Crystal; System; Method; Remark; Mean cation Bader charge in cation layer 1 (counted from the surface, mean of both faces) [e]; Mean cation Bader charge in cation layer 2 (counted from the surface, mean of both faces) [e]; Mean cation Bader charge in cation layer 3 (counted from the surface, mean of both faces) [e]
antipolar Pbca HfO2 (010) slab in vacuum (6 cation layers); indexed on a 10.0 × 5.2 × 5.0 Å cell, with 2 HF taken up on each face per 50 Å² cell; r2SCAN+rVV10; not checked against measurements; 2.66; 2.66; 2.66